{"compound": "4H-SiC", "space_group": "P63mc, no. 186", "system": "Ru substituting for Si (Ru_Si), 4H polytype, charge -1, spin 1/2, on the hexagonal site of Si, about Cs symmetry, nucleus: C with 4 Si at 1.88 to 1.90 Å, 4.77 Å from the atom with the most spin", "method": "HSE06", "A_iso(¹³C) [MHz]": 14.0, "axial component b of the carbon-13 hyperfine tensor (A∥ = a + 2b) [MHz]": 1.15, "Voronoi spin population of the atom [electrons]": 0.012, "local s-channel spin population (PAW-sphere projection) [electrons]": 0.002, "p-projected spin magnetization within the atom's PAW sphere [electrons]": 0.006}
{"compound": "Ru(10-15) (stepped surface) with Zr on one top-plane Ru site", "method": "rev-vdW-DF2", "remark": "this method missed its lab check on pure metals", "Zr-for-Ru substitution energy vs. solid zirconium and ruthenium [eV]": -1.93, "segregation energy E_seg with respect to the same type of site at a depth of 3.9 Å (negative if this site is favoured) [eV]": -1.31}
{"compound": "Sr and Ti co-doped wurtzite GaN (4.17% and 4.17% of cation sites, respectively)", "system": "zero stress, single Ga44Sr2Ti2N48 SQS, lowest-energy unconstrained switching path found, 48 f.u. reversed", "method": "HSE06 on r2SCAN+rVV10 geometries", "theoretical band-gap energy (at the transition state) [eV]": 2.77}
{"compound": "diamond cubic Si", "space_group": "Fd-3m", "system": "S on Si's site next to Sn on Si's site, charge +1, spin 1/2, about C3v symmetry, nucleus: Si with 4 Si at 2.35 to 2.36 Å, 8.12 Å from the atom with the most spin, mean of 3 alike", "method": "r2SCAN on HSE06 geometries", "remark": "probably depends on the cell's size; the isotropic part lacks core polarization", "isotropic HFCC of ²⁹Si [MHz]": -9.33, "²⁹Si dipolar hyperfine coupling T (A∥ = a_iso + 2T) [MHz]": -0.24}
{"compound": "zincite (ZnO)", "system": "Ir substituting for Zn (Ir_Zn), N↑ − N↓ equivalent to 2 μB at q = +1 and 3 μB at q = 0", "method": "r2SCAN", "remark": "one charge would lose its carrier to a band; from an extrapolated curve; such values missed their lab check", "Franck–Condon shift dFC in charge state 0, from the geometry of charge state +1 [eV]": 1.58}
{"compound": "amorphous Ga-Zn oxide (Ga:Zn = 1:1)", "system": "Ga atom (bonded to 4 O; 3.55 Å from the defect) at an O vacancy holding one H (charge -1; as H on metal; the missing O was bonded to 2 Ga and 1 Zn; nearest metals Ga at 1.7 Å, Ga at 2.0 Å, Zn at 2.2 Å, Ga at 3.6 Å and Ga at 3.6 Å)", "method": "HSE06 on r2SCAN geometries", "remark": "such values missed their lab check; a learned potential made the glass; metals trap two of the electrons", "⁷¹Ga quadrupolar coupling constant C_Q [MHz]": -22.7}
{"compound": "amorphous SiO2 with 1.4 free OH groups per nm²", "system": "one impact of a neutral 25 eV Ne atom, incident along the normal, aimed at a point 0.1 Å from the highest Si atom, on a line that passes 1.28 Å from O at the top and 1.96 Å from H 0.1 Å above the top, slab at 0 K, depths below the host's highest atom, negative above it", "method": "r2SCAN molecular dynamics", "remark": "one trajectory, not a mean; a learned potential made the glass", "depth of the incident particle at 30.1 fs [angstrom]": -0.30, "depth of the incident particle at 37.6 fs [angstrom]": -0.65, "depth of the incident particle at 45.1 fs [angstrom]": -1.03}
{"compound": "TaI5···CH3CH(CH3)OH reactant complex on the gas-phase protonolysis pathway to Ta(CH3CH(CH3)O)I4 + HI", "system": "spin multiplicity 1", "method": "ωB97X-D3(BJ)", "H–I distance (bond formed in the reaction) [angstrom]": 2.85, "MBO(H–I) for the bond formed during the reaction": 0.00}
{"compound": "BN", "space_group": "F-43m", "system": "O on N's site, charge +1", "method": "r2SCAN + T-matrix", "remark": "not checked against measurements; the defect's scattering is probably a little low; a charged defect's resonance can depend on the cell's size", "ν_res, lowest resonant scattering frequency of phonons, sharp or broad, from phase shifts [THz]": 17}
{"compound": "aminated m-HfO2(001) (3.8 μ-NH2 nm⁻², 3.8 μ-OH nm⁻²)", "system": "F atom (bonded to Hf of the surface; accepting an H bond from N; one of 2 alike) of reacted ClF3 (split into ClF (with no bond to the surface) and 2 × F (on Hf)), adsorbed at a surface density of 0.95 × 10¹⁴ per cm²", "method": "r2SCAN+rVV10", "remark": "the surface is metastable, as it has a lower form; other products may be lower", "bond length between adsorbate F and surface Hf [angstrom]": 2.01, "H···acceptor distance of the hydrogen bond accepted from N [angstrom]": 1.85, "height relative to the topmost heavy atom of the surface before adsorption [angstrom]": 0.6}
{"compound": "hexagonal Re", "space_group": "P63/mmc, no. 194", "system": "freestanding nanowire (growth direction [0001], diameter 0.65 nm), longitudinal transport at 300 K, 10 atoms per period", "method": "r2SCAN", "remark": "not checked against measurements", "ballistic conductance Gb [G₀]": 6.00, "area-normalized ballistic conductance [×10¹⁵ S/m²]": 1.41, "(G_bal/A)/(G_bal/A)_bulk": 0.933, "conductivity normalised by its bulk value at the same constant τ": 0.742}
{"compound": "HfSiO4", "space_group": "I41/amd", "system": "La on Hf's site next to La on Hf's site, charge -1, spin 1/2, about C2h symmetry, nucleus: O with 1 Si at 1.61 Å, 1 Hf at 2.16 Å and 1 La at 2.27 Å, 4.18 Å from the atom with the most spin, mean of 2 alike", "method": "r2SCAN on HSE06 geometries", "Voronoi spin population of the atom [electrons]": 0.059}